{"compound": "Fe3Co", "space_group": "Imm2", "method": "DFT-PBEsol", "remark": "doubtful", "density of states within about 0.2 eV of the Fermi level [states/eV per atom]": 1.417, "mean Fermi velocity [10⁵ m/s]": 2.709}
{"compound": "Pd2Si (palladium silicide)", "space_group": "P63/mmc, no. 194", "system": "at 20 GPa", "method": "AM05", "density of states within about 0.2 eV of the Fermi level [states/eV per atom]": 0.387}
{"compound": "W3Nb", "space_group": "Fm-3m, no. 225", "method": "DFT-r2SCAN", "density of states within about 0.2 eV of the Fermi level [states/eV per atom]": 0.391, "mean Fermi velocity [10⁵ m/s]": 7.876}
{"compound": "TiC (titanium carbide)", "space_group": "P63mc, no. 186", "method": "DFT-PBE", "remark": "doubtful", "density of states within about 0.2 eV of the Fermi level [states/eV per atom]": 0.126}
{"compound": "Al2MgAs2", "space_group": "R-3m, no. 166", "method": "PBEsol+D3(BJ)", "density of states within about 0.2 eV of the Fermi level [states/eV per atom]": 0.055}
{"compound": "Ag5CuSn2", "space_group": "Pm", "method": "DFT-PBE", "density of states within about 0.2 eV of the Fermi level [states/eV per atom]": 0.278}
{"compound": "NiCoFe", "space_group": "Amm2, no. 38", "method": "DFT-PBE", "density of states within about 0.2 eV of the Fermi level [states/eV per atom]": 0.900, "spin polarisation near the Fermi level [%]": -55.17, "largest spin moment on one atom [μB]": 2.435}
{"compound": "CuSnO2", "system": "2D sheet, +3% uniaxial strain in its plane, at right angles to a shortest lattice vector", "method": "DFT-PBEsol", "remark": "doubtful", "density of states within about 0.2 eV of the Fermi level [states/eV per atom]": 0.291}
{"compound": "Mo2GdKO6", "space_group": "P4/mmm, no. 123", "method": "DFT-r2SCAN", "remark": "doubtful", "density of states within about 0.2 eV of the Fermi level [states/eV per atom]": 0.441, "spin polarisation near the Fermi level [%]": -20.27}
{"compound": "delta-WN", "space_group": "P-6m2", "method": "DFT (LDA)", "density of states within about 0.2 eV of the Fermi level [states/eV per atom]": 0.488, "mean Fermi velocity [10⁵ m/s]": 7.335}
{"compound": "AgW", "space_group": "Cmmm, no. 65", "system": "at 2.5 GPa", "method": "DFT-PBEsol", "density of states within about 0.2 eV of the Fermi level [states/eV per atom]": 0.652, "mean Fermi velocity [10⁵ m/s]": 5.736}
{"compound": "ZrTiN2", "space_group": "R-3m", "system": "+1.6% biaxial strain in the (0001) plane, other dimensions held", "method": "DFT-PBEsol", "density of states within about 0.2 eV of the Fermi level [states/eV per atom]": 0.403, "energy relative to the unstrained cell [meV/atom]": 10.09, "mean in-plane stress, positive in tension [GPa]": 9.351}
{"compound": "ScS", "space_group": "Fm-3m", "system": "on the lattice of LaS", "method": "WC", "density of states within about 0.2 eV of the Fermi level [states/eV per atom]": 0.947, "mean Fermi velocity [10⁵ m/s]": 4.478, "shear modulus (Hill average) [GPa]": 10.02, "Young's modulus (Hill average) [GPa]": 20.87, "elastic constant C11 [GPa]": 13.27, "elastic constant C12 [GPa]": 4.75}
{"compound": "SnSSe", "space_group": "P63mc, no. 186", "method": "DFT (LDA)", "density of states within about 0.2 eV of the Fermi level [states/eV per atom]": 0.402}
{"compound": "Ni2LaP2", "space_group": "I4/mmm, no. 139", "system": "-2% uniaxial strain along [110]", "method": "SCAN", "remark": "doubtful: it relaxed to a cell whose proportions differ from the given one's by over 8%", "density of states within about 0.2 eV of the Fermi level [states/eV per atom]": 0.618, "energy relative to the unstrained cell [meV/atom]": 2.286, "uniaxial stress, positive in tension [GPa]": -2.665}
{"compound": "ordered Zr0.2Ti0.8N", "space_group": "R-3m, no. 166", "system": "-1% uniaxial strain along [0001]", "method": "DFT-PBEsol", "density of states within about 0.2 eV of the Fermi level [states/eV per atom]": 0.398, "energy relative to the unstrained cell [meV/atom]": 1.209, "uniaxial stress, positive in tension [GPa]": -3.890}